Formula	System	Functional	Remark	NN distance around Sn [angstrom]
added Sn atom in a-Zr₂Al₂O₇	charge state +2, ground-state site in each structural model, averaged over models	DFT-r2SCAN	this method missed its lab check; a learned potential made the glass	2.09